| formula | symmetry | system | functional | remark | strain energy per atom [meV atom⁻¹] | half-trace of the in-plane stress tensor (compression negative) [GPa] |
|---|---|---|---|---|---|---|
| Cs2InSbBr6 | Fm-3m | -1% biaxial strain in the (111) plane | GGA-PBEsol | - | 0.429 | -0.172 |
| AlSi2O6 | C222 | -3% biaxial strain in the (001) plane | MACE-MPA-0 (machine-learned potential) | - | 5.485 | -1.912 |
| Al3 Co1 Cu1 | P3m1, trigonal | (11-20) plane strained biaxially by -2% | EAM (force field) | - | 3.429 | -1.812 |
| Ca1 Ge1 Mg1 | F-43m, cubic | (111) plane strained biaxially by -1% | PBE+D3 | - | 1.357 | -0.882 |
| indium bismuthide | Pmmn, orthorhombic | (001) plane strained biaxially by -1% | PET-OMAD-S (machine-learned potential) | - | 1.570 | -0.885 |
| B33 CuZr | - | (100) plane strained biaxially by -3% | EAM (force field) | doubtful: it relaxed to a cell whose proportions differ from the given one's by over 8% | 14.16 | -3.692 |
| C1 N2 Ti3 | P-3m1, trigonal | (0001) plane strained biaxially by +1.6% | MACE-MPA-0 (machine-learned potential) | - | 8.533 | 8.563 |
| Hf2 O9 Sr3 Zr1 | P4/mmm, tetragonal | (110) plane strained biaxially by -0.75% | r2SCAN meta-GGA | - | 1.835 | -2.645 |